First-principles data

Crystal, System, Method, Remark, Result
O2 interstitial in amorphous In-Zn oxide with a cation ratio of In:Zn = 1:2, "at a site beside a void where it rests at charge 0 as a triplet O2 molecule, with O bonded to In at 2.52 Å, In at 2.55 Å, and O bonded to Zn at 2.49 Å, Fermi level at the conduction band minimum, against O2 gas", HSE06, "a learned potential made the glass; not checked against measurements, and a related check on crystals missed; without dispersion; one site in one model; includes a lasting rearrangement of the glass", formation energy at charge -2 0.29 eV
SiCl2N(C(CH3)(NCH3))(CH3)* on CoSi2(111) (Si-terminated), -, RPBE//rev-vdW-DF2, the same calculation in rev-vdW-DF2 missed its lab check, "E_form relative to CH4, NH3, SiH4, HCl and H2 gases 3.18 eV"
N on O's site in amorphous In-Zn oxide (In:Zn = 1:1), "at an O site originally bonded to Zn at 1.93 Å, In at 2.11 Å, In at 2.13 Å, In at 2.62 Å, Fermi level at the conduction band minimum, against ½N2 and ½O2", HSE06 (relaxed in HSE06), "a learned potential made the glass; not checked against measurements, and a related check on crystals missed; one site in one model", formation energy at charge +1 5.29 eV; formation energy at charge 0 4.64 eV; formation energy at charge -1 3.99 eV
CH3CH2CH2 on Al/Ni-terminated NiAl(110), -, RPBE//rev-vdW-DF2, the same calculation in rev-vdW-DF2 missed its lab check, formation energy relative to CH4(g) and H2(g) 2.98 eV
CH3CH(O)CH2NC* on the Ni-terminated δ-Ni2Si(100) surface (axes b < a < c), -, optB88-vdW//rev-vdW-DF2, the same calculation in rev-vdW-DF2 missed its lab check, "reaction energy of formation from gaseous CH4, NH3, H2O and H2 3.69 eV"
BHBr(ads) on Mo(110), -, optB88-vdW//rev-vdW-DF2, the same calculation in rev-vdW-DF2 missed its lab check, "formation energy relative to BH3(g), HBr(g) and H2(g) -2.98 eV"
Si interstitial near the SiO2/Si3N4 interface, "6.6 Å into the amorphous Si3N4 from interface 2, bonded to 4 N at charge +4, bonded to 1 H + 2 N + 1 Si at charge -2, Fermi level at the VBM of amorphous Si3N4, against Si", r2SCAN, one site in one model; includes a wider rearrangement of the stack; not converged with the cell's size; not checked against measurements, formation energy of the defect with charge q = -1 2.86 eV
one added water molecule (whole or as two hydroxyls) in amorphous In-Zn oxide (In:Zn = 2:1), "at a site beside a void where it rests at charge 0 as two hydroxyls, with O bonded to Zn at 1.94 Å, In at 2.24 Å, and O bonded to Zn at 2.10 Å, In at 2.21 Å, In at 2.25 Å, Fermi level at the conduction band minimum, against water vapour", r2SCAN, "a learned potential made the glass; not checked against measurements, and a related check on crystals missed; without dispersion; one site in one model", formation energy at charge 0 -2.34 eV
"O_i defect in amorphous In-Zn oxide, cation ratio In:Zn = 1:5", "at a site where it rests at charge 0 as a peroxide ion, with O bonded to In at 2.19 Å, Zn at 2.32 Å, and O bonded to Zn at 1.99 Å, Zn at 2.02 Å, In at 2.34 Å, Fermi level at the conduction band minimum, against ½O2", HSE06, "a learned potential made the glass; not checked against measurements, and a related check on crystals missed; one site in one model; includes a lasting rearrangement of the glass", formation energy at charge 0 0.82 eV
"SiHF2–MoSi2(110) adsorption system (tetragonal substrate, molybdenum/silicon surface termination)", -, rev-vdW-DF2, this method missed its lab check, "formation energy relative to HF(g), SiH4(g) and H2(g) -3.47 eV"
(N2)_i in amorphous In–Ga–Zn–O (In:Ga:Zn = 4:1:1), "site: beside a void, form at q = 0: N2 molecule, metal bonds: Zn at 2.42 Å on the first N, none on the second N, EC − EF = 0 eV, reference: N2(g)", HISS, a learned potential made the glass; not checked against measurements; without dispersion; one site in one model, formation energy at charge 0 1.08 eV
CHCHC adsorbed on Rh(111) already carrying 2.0 CN adsorbates per square nanometre, lateral cell area: 1.01 nm², rev-vdW-DF2, this method missed its lab check on clean surfaces, formation energy relative to CH4(g) and H2(g) 3.11 eV; change in E_ads with respect to the pristine surface (positive = less strongly bound) 0.00 eV
O interstitial near the amorphous Al2O3/amorphous InGa3Zn2O8 interface, "1.2 Å into the amorphous Al2O3 from interface 2, bonded to 1 Ga + 1 O + 1 Zn at charge +2, bonded to 2 Al + 1 Zn at charge -2, Fermi level at the VBM of amorphous InGa3Zn2O8, against O2 molecules", HISS, one site in one model; includes a wider rearrangement of the stack; not converged with the cell's size; not checked against measurements, formation energy of the defect with charge q = -2 5.83 eV
H_ad on Ru(0001), -, RPBE//rev-vdW-DF2, the same calculation in rev-vdW-DF2 missed its lab check, reaction energy of formation from gaseous H2 -0.47 eV
AlH(CH3)2I/Al3Ta(110) (Al-terminated), -, r²SCAN+rVV10//rev-vdW-DF2, the same calculation in rev-vdW-DF2 missed its lab check, "formation energy relative to Al(s), CH4(g), HI(g) and H2(g) -1.30 eV"
one F atom replacing one O atom in amorphous Ga-Zn oxide (Ga:Zn atomic ratio 5:1), "O site, originally CN = 4 with r(O–Ga) = 1.90, 1.92 Å and r(O–Zn) = 2.01, 2.12 Å, EC − EF = 0, w.r.t. ½F2 and ½O2", HSE06, a learned potential made the glass; not checked against measurements; one site in one model, formation energy at charge +1 0.14 eV; formation energy at charge -1 0.40 eV
amorphous InGaZnO4 (quenching rate = 270 K/ps) containing one interstitial N2 molecule, "mean over positions adjacent to cavities, electron chemical potential at the CBM, measured from N2 gas", HISS, a learned potential made the glass; not checked against measurements; without dispersion, formation energy at charge 0 0.73 eV
CH3CH2CH2CH2 adsorbed on N/Ti-terminated TiN(100), -, rev-vdW-DF2, this method missed its lab check, formation energy relative to CH4(g) and H2(g) 2.36 eV
O vacancy near the amorphous ZrO2/amorphous Al2O3 interface, "distance to interface 2 = 2.0 Å, in a-Al2O3, neighbors 3 × Al, 1 × Zr, EF − E_VBM(a-ZrO2) = 0, μ from the O2 molecule", HISS, one site in one model; includes a wider rearrangement of the stack; not converged with the cell's size; a lower structure may be missing; not checked against measurements, formation energy of the defect with charge q = +2 -2.62 eV
SiF2CH3 adsorbed on Si-terminated Mo5Si3(110), -, RPBE//rev-vdW-DF2, the same calculation in rev-vdW-DF2 missed its lab check, "reaction energy of formation from gaseous CH4, SiH4, HF and H2 -2.09 eV"
CH2NC adsorbed on Al/Co-terminated CoAl(110), -, rev-vdW-DF2, this method missed its lab check, "formation energy relative to CH4(g), NH3(g) and H2(g) 2.82 eV"
self-trapped holes (a peroxide at charge +2) in amorphous In-Ga-Zn oxide (In:Ga:Zn = 10:1:1), "on atoms within a few Å of an O site at the top of the valence band, originally bonded to Ga at 1.89 Å, In at 2.10 Å, In at 2.25 Å, In at 2.38 Å, Fermi level at the conduction band minimum, against the perfect film", DD-PBE0, "a learned potential made the glass; not checked against measurements, and a related check on crystals missed; one site in one model; includes a lasting rearrangement of the glass", formation energy at charge +2 2.99 eV
CH2C(C)NCHC(ads) on Ni(111), -, optB88-vdW//rev-vdW-DF2, the same calculation in rev-vdW-DF2 missed its lab check, "formation energy relative to CH4(g), NH3(g) and H2(g) 6.97 eV"
F on O's site in amorphous In-Zn oxide (In:Zn = 1:3), "at an O site originally bonded to In at 2.08 Å, In at 2.11 Å, Zn at 2.15 Å, In at 2.35 Å, Fermi level at the conduction band minimum, against ½F2 and ½O2", r2SCAN, a learned potential made the glass; not checked against measurements; one site in one model; in a larger cell the conduction band may take its electrons, formation energy at charge -1 2.26 eV